First-principles data

Er2ZnSi3 [Fmmm] by r2SCAN => shear modulus 68 GPa, Young's modulus 168 GPa